First-principles data

crystal  space group  system  functional  remark  result
wurtzite AlN  P63mc  Ge on Al's site next to Zr on Al's site, charge +1, spin 1/2, about Cs symmetry, nucleus: N with 1 Ge at 1.89 Å and 3 Al at 1.91 to 1.93 Å, 5.02 Å from the atom with the most spin  r2SCAN on HSE06 geometries  this charge is never the stable one  ¹⁴N nuclear quadrupole coupling constant 1.80 MHz; atomic spin population (Voronoi partitioning) 0.011 electrons
HfSSe (Se-Hf-S from the bottom) on HfS2 bilayer in AbC BcA stacking  -  stacking order: bottom → top, anions: uppercase, in-plane lattices: strained to match  rev-vdW-DF2  not checked against measurements  potential step ΔV (upper minus lower vacuum) 26.2 mV; wavenumber of the rigid-layer shear mode 9.9 1/cm; rigid-layer LBM frequency 29.4 1/cm
ordered Hf0.5Zr0.5O2  Pc  defect pair of N at the O position and Sr at the Hf position (NO–SrHf), polar orthorhombic phase, Hf and Zr in alternate (001) planes, charge 0, spin 1/2, on the O site with 2 Hf and 1 Zr at a mean 2.11 Å, about C1 symmetry, nucleus: Sr with 7 O at 2.34 to 2.93 Å and 1 N at 2.70 Å, part of the defect, 2.7 Å from the atom with the most spin  PBEsol on HSE06 geometries  -  ⁸⁷Sr QCC (eQV_zz/h) 78.5 MHz; atomic spin population (Voronoi partitioning) 0.003 electrons
amorphous TaC with one Ta atom replaced by Mg  -  arithmetic mean over sites  PBEsol on r2SCAN geometries  not checked against measurements; a learned potential made the glass; some hops don't start from their lowest state; only 2 sites gave a value; sites were chosen for an easy hop of the host's atom  attractive interaction energy with a neighbouring Ta vacancy (negative if repulsive) 0.07 eV
4H-SiC  P63mc  defect pair of a Si vacancy and an O interstitial (V_Si–O_i), at the k site of the Si sublattice, magnetization 1 μB (charge state -1) and 0 μB (charge state -2), metastable geometry in charge state -1  HSE  the same atoms are lower as another defect; such barriers missed their lab check, and real ones can be far lower  classical thermal barrier for electron capture from the 1D configuration-coordinate model, starting charge state -1 0.02 eV; Marcus-theory energy barrier to electron capture, initial charge -1 0.02 eV
zero-bias junction of w-Zn0.67Mg0.33O(0001) with Si-terminated CoSi2(111) on both sides  -  8 cation planes thick, ordered alloy with zigzag chains of the rarer cation, fluorite-type CoSi2 strained to fit the film, single domain, planes counted from the interface that the polarization points away from  r2SCAN+rVV10  not checked against measurements; an electrode reconstructed; an interface reacted  layer-resolved out-of-plane cation–anion polar shift (cation layer 7) 0.61 Å; layer-resolved out-of-plane cation–anion polar shift (cation layer 8) 0.67 Å
otherwise hydrogen-covered germanium (001)-(2×1) surface  -  reaction SnH2* → Sn* + H2(g) (elimination from an adsorbed fragment; the group's H leaves with one of its own H atoms) bridging neighbouring atoms of two dimers in one row (Ge and Ge), 2.56 nm² supercell  HSE06-D3(BJ)//r2SCAN+rVV10  not checked against measurements  overall reaction energy, products separated 0.07 eV; ΔE_rxn (adsorbed products, before desorption) 0.37 eV
C-substituted cubic BN (F-43m) ([C] = 1.3×10²¹ cm⁻³, 1.56% of B sites)  -  without spin-orbit coupling, r2SCAN cell size and shape kept as before doping, periodically spaced neutral dopants, local point group 3m  HSE06 on r2SCAN geometries  not checked against measurements  mean energy of the minority-spin C p level in the conduction band (above the valence band edge) 6.08 eV; bottom of the minority-spin C p level in the conduction band (above the valence band edge) 6.05 eV; top of the minority-spin C p level in the conduction band (above the valence band edge) 6.18 eV; filling of the minority-spin C p level in the conduction band 0.0 %; share on C of the minority-spin C p level in the conduction band 36 %
bond scission of adsorbed CH2CHCHC that gives CHCHCHC* and H* on platinum (111)  -  -  rev-vdW-DF2  not checked against measurements  energy change of the surface reaction, each species adsorbed on its own 0.24 eV
AlH(CH3)2* → Al(CH3)2* + H* over Al-terminated Al3Ti(110) in the presence of 3.6 CH3CH(CH3)O per nm²  -  supercell area of 1.4 nm²  rev-vdW-DF2  this method missed its lab check on clean surfaces' barriers; the layer rearranges into a higher form than its reference, and a lower one may exist; the barrier may be too low, as DFT didn't follow the whole path  E_TS relative to the gas-phase reactant 0.10 eV
hydroxylated monoclinic HfO2(-111), with 2.3 terminal OH and 2.3 bridging OH per nm²  -  reaction O-H* + O-Mg(C5H5)* → (O)2Mg* + CpH (later ligand exchange; following O-H* + MgCp2 → O-Mg(C5H5)* + CpH; the grafted Mg is bonded to two O and one OH of the surface), 1.31 nm² cell  r2SCAN+rVV10  -  saddle-point distance R(H···C) of the bond formed in the reaction 1.21 Å; TS bond length of the scissile O-H bond 1.53 Å; Mg-C distance at the transition state (a bond that the reaction breaks, shortest of 5) 2.38 Å; Mg-C distance at the transition state (a bond that the reaction breaks, longest of 5) 2.82 Å; TS bond length of the scissile Hf-C bond 5.28 Å
amorphous In-Ga oxide (In:Ga = 1:1)  -  Ga atom (bonded to 5 O at 1.88 to 1.97 Å), defect-free, quenched sample 7  LAK on r2SCAN geometries  such values missed their lab check; a learned potential made the glass  ⁷¹Ga quadrupolar coupling constant C_Q 12.8 MHz
all-amorphous Al2O3-on-SiO2 stack  -  O atom (bonded to 2 Si at 1.61 to 1.62 Å with an angle of 133°; 5.0 Å from the defect's centre; 1.9 Å into the amorphous SiO2 from the interface) at an O vacancy (charge 0; 3.1 Å into the amorphous SiO2 from the interface) in a stack  HSE06 ΔSCF  atoms' shifts narrowly missed their lab check; one small model of the interface; includes this model's interface dipole  O 1s binding energy shift relative to the average inside the defect-free amorphous Al2O3 0.83 eV
EtCp adsorbed on Ni/Si-terminated NiSi(111) precovered with 1.3 (EtCp) per nm²  -  supercell area of 1.54 nm²  rev-vdW-DF2  this method missed its lab check on clean surfaces  formation energy relative to CH4(g) and H2(g) 5.35 eV
InGaZnO4 (space group R3m) doped with 1.4×10²¹ cm⁻³ Ta on 11.1% of the Zn sites  -  ordered uncharged dopants of point symmetry m, crystal with separate gallium and zinc layers, r2SCAN-optimized lattice of the undoped material, spin-orbit effects ignored  HSE06 on r2SCAN geometries  not checked against measurements; another form is close in energy, and other methods may prefer it; unreliable, as the coarse k-mesh may polarize the carriers falsely  net magnetisation per impurity atom 1.03 μ_B; magnetic moment of the tantalum atom 0.72 μ_B; mag. moment on the atoms bonded to Ta 0.01 μ_B
Si(100)-(2×1) slab with one OH at the same end of every dimer in a row and one H at the opposite end  -  N atom (in a molecule with no bond to the surface; bonded to H and 2 C; accepting an H bond from O, donating an H bond to O) of intact adsorbed HNMe2, adsorption density 0.85 nm⁻²  r2SCAN ΔSCF on r2SCAN+rVV10 geometries  the surface is metastable, as it has a lower form  E_B(N 1s) (adsorbate-free surface E_vac = 0, calibrated to one experimental line) 404.22 eV
short-circuited TaN(111)/Pca2_1-Hf0.5Zr0.5O2(001)/TaN(111) heterostructure with each electrode terminated by its Ta plane  -  8 cation planes thick, ordered alloy, rock-salt TaN strained to fit the film, abrupt single-domain model, polarization counted from cubic fluorite, with 1/2 O removed and 1/2 N added for each outermost cation at its top interface, polarized toward the top interface, at the interface that the polarization points away from  r2SCAN+rVV10  not checked against measurements; an electrode reconstructed  areal density of Hf(film)–Ta(electrode) contacts 13.9 per nm²; shortest distance from a film hafnium atom to an electrode tantalum atom 2.93 Å; average Hf–Ta contact length (Hf in the film, Ta in the electrode) 3.52 Å
gas-phase ligand exchange Rh(MeCp)(chd) + Al(CH3)3 → Rh(CH3)(chd) + Al(MeCp)(CH3)2  -  chd: 1,3-cyclohexadiene  ωB97M-V//ωB97X-D3(BJ)  not checked against measurements  ΔH of reaction at 298 K 184.6 kJ mol⁻¹; reaction free energy ΔG at 100 °C and 1 bar 176.4 kJ mol⁻¹; reaction free energy ΔG at 200 °C and 1 bar 173.9 kJ mol⁻¹; reaction free energy ΔG at 300 °C and 1 bar 171.2 kJ mol⁻¹; reaction free energy ΔG at 400 °C and 1 bar 168.6 kJ mol⁻¹
shorted capacitor of tetragonal (P4mm) PbZr0.5Ti0.5O3 (001) between Ru(0001) electrodes  -  11 cation planes thick, ending in (Zr,Ti)O2, ordered alloy, hcp Ru strained to fit the film, abrupt single-domain model  r2SCAN+rVV10  not checked against measurements  normal component of the zero-field polarisation for the structure at the film's mid-thickness 81.8 μC/cm2; D (mid-film) 81.0 μC/cm2; ε_zz at the film center (relative to bulk at the same in-plane lattice) -0.2 %; average out-of-plane polar displacement of cations relative to anions in the bulk 0.42 Å
amorphous In-Ga oxide (In:Ga = 1:5)  -  Ga atom (bonded to 4 O; 3.91 Å from the defect) (the lower in coupling of 2 such) at an O vacancy (charge +2; the missing O was bonded to 3 Ga; nearest metals Ga at 1.9 Å, Ga at 1.9 Å, Ga at 2.0 Å, Ga at 3.5 Å and Ga at 3.6 Å)  LAK on r2SCAN geometries  such values missed their lab check; a learned potential made the glass  ⁷¹Ga quadrupolar coupling constant C_Q -15.8 MHz
free-standing (101) slab of tetragonal (P42/nmc) ZrO2 with 6 cation layers  -  hkl for a 3.6 × 3.6 × 5.2 Å cell, adsorbate-free, 1 Zr → Ba substitution + 1 O vacancy per 45 Å² cell, Ba in cation layer 1 from the surface  PBEsol on r2SCAN+rVV10 geometries  not checked against measurements  solution energy per Ba, taking up rock-salt BaO and giving off monoclinic ZrO2 -1.838 eV per Ba; doping-induced change in the vacuum level difference (dopant-side surface minus opposite surface) -1.21 eV
(101)-oriented alpha-cristobalite SiO2 with 4.9 Q3 Si-OH surface sites per nm²  -  band of the bend of OH bonded to Si (mixed with the Si-O stretch of OH bonded to Si; one mode per cell) at the reacting site after the step O-MoCl4* + H2S → O-MoCl3(SH)* + HCl (earlier: MoCl5 binds at O-H and loses Cl as HCl), 1.6 nm² surface cell  r2SCAN+rVV10  the product may have lower forms  contribution of the assigned motion to the band 67 %
wurtzite ZnO  P63mc  C at the O position (CO), charge state +4, C relaxed off-center, resembling an interstitial–vacancy pair  r²SCAN  -  interatomic distance between C and the closest of the oxygen atoms neighboring it or its unrelaxed position 1.15 Å; interatomic distance between C and the closest of the zinc atoms neighboring it or its unrelaxed position 2.09 Å; distance r(C–Zn) for the 2nd to 3rd nearest of the Zn atoms adjacent to C or to its site before relaxation 3.17 Å; interatomic distance between C and the 4th nearest of the zinc atoms neighboring it or its starting position 4.26 Å
ordered Ga0.75Al0.25P  P-43m  Pd interstitial (Pd_i), ordered alloy  r²SCAN  -  Bader charge of the Pd atom in charge state +1 -0.25 e; Bader charge of the Pd atom in charge state 0 -0.32 e
Co  P63/mmc  free-standing 0.79 nm thick (0001) film, 4 atomic layers, with 9.6 O atoms/nm² adsorbed in an ordered layer on the top face, 300 K, current along [1-100]  GGA-PBEsol  not checked against measurements; for the clean film: a lower magnetic state may have been missed  ballistic conductance normalized to the clean-film value in the same crystallographic direction 0.866
4H-SiC:Be (P63mc, [Be] = 1.3×10²¹ cm⁻³, 2.78% of C sites)  -  periodic array of neutral dopants, site beside 4 Si (quasi-cubic), at the undoped r2SCAN lattice, site symmetry 3m  r²SCAN  not checked against measurements; another form is close in energy, and other methods may prefer it  average Be nearest-neighbor distance 2.034 Å; shortest distance from Be to an atom in its first coordination shell 1.984 Å; longest Be nearest-neighbor bond length 2.051 Å; Be off-center displacement 0.06 Å; net magnetisation per impurity atom 2 μ_B; average distance from the original host atom to its nearest neighbors before substitution 1.887 Å
exchange reaction NbF5(g) + Ga(CH3)3(g) → Nb(CH3)F4(g) + Ga(CH3)2F(g)  -  -  collision-limit rate theory on PW6B95-D3(BJ)//ωB97X-D3(BJ)  not checked against measurements; no saddle was found, and the real rate may be far lower  base-10 logarithm of an upper limit to the limiting high-pressure rate constant k_∞ in cm³ molecule⁻¹ s⁻¹ at 100 °C -11.8; base-10 logarithm of an upper limit to the limiting high-pressure rate constant k_∞ in cm³ molecule⁻¹ s⁻¹ at 200 °C -11.1; base-10 logarithm of an upper limit to the limiting high-pressure rate constant k_∞ in cm³ molecule⁻¹ s⁻¹ at 300 °C -10.6; base-10 logarithm of an upper limit to the limiting high-pressure rate constant k_∞ in cm³ molecule⁻¹ s⁻¹ at 400 °C -10.3
monoclinic ZrO2  P21/c  Pd on Zr's site, charge +2, spin 1, about C1 symmetry, nucleus: O with 3 Zr at 2.17 to 2.25 Å, 2.61 Å from the atom with the most spin  DD-PBE0 on HSE06 geometries  a lower, rearranged state exists  a_iso(¹⁷O) -22.1 MHz; ¹⁷O anisotropic hfi parameter (A∥ − a)/2 -60.2 MHz; C_Q(¹⁷O) -13.1 MHz; atomic spin population (Voronoi partitioning) 0.788 electrons
amorphous Ga-Zn-O with Ga:Zn = 5:1  -  O atom (bonded to 3 Ga; to 3 Ga and 1 Zn without the defect; 3.06 Å from the defect) at an O vacancy (charge 0; the missing O was bonded to 2 Ga and 1 Zn; nearest metals Ga at 1.3 Å, Zn at 1.8 Å, Ga at 2.4 Å, Ga at 2.9 Å and Zn at 3.5 Å)  r²SCAN  such values missed their lab check; a learned potential made the glass  electric quadrupole coupling constant C_Q of the O-17 nucleus 3.78 MHz; asymmetry η_Q of the quadrupole coupling tensor 0.23
VSi2  P6222  C40 crystal, shear plane (11-21), shear direction [-12-1-3], cell otherwise free to relax  r²SCAN  -  lowest Γ-point optical mode frequency at a shear strain of 21% (imaginary frequencies given as negative) 3.56 THz
a-In2O3  -  O atom (bonded to 4 In; 3.88 Å from the defect) at interstitial H (charge -1; as a hydroxyl; nearest metals In at 2.6 Å, In at 2.7 Å, In at 2.7 Å, In at 2.9 Å and In at 3.5 Å)  LAK on r2SCAN geometries  such values missed their lab check; a learned potential made the glass; it may ionize in a larger cell; metals trap two of the electrons, and in HSE06 such forms are almost never as stable as charge +1; includes a lasting rearrangement of the glass  electric quadrupole coupling constant C_Q of the O-17 nucleus -1.52 MHz
amorphous InGaZnO_x (In/Ga/Zn molar ratio 2/1/3)  -  O atom (bonded to 2 In and 1 Zn; 3.49 Å from the defect) at an O vacancy holding one H (charge +1; as H on metal; the missing O was bonded to 3 In; nearest metals In at 2.1 Å, In at 2.2 Å, In at 2.6 Å, Ga at 2.7 Å and Ga at 3.2 Å)  r²SCAN  not checked against measurements; a learned potential made the glass; without the cell's charged background, about 0.2 eV higher per unit of positive charge; with the core hole its sign may differ  initial-state O 1s core-level shift (CLS) from the mean O binding energy in the defect-free film -0.19 eV; O 1s BE shift (initial state only, same atom, defective minus pristine) 0.15 eV